First-principles data

When C adatom on a freestanding 2H-MoSe₂ monolayer is calculated with DFT-HSE06 (remark: the same atoms are lower as another defect; not checked against measurements), the binding energy of the free neutral atom to the sheet (positive if bound) is 2.33 eV.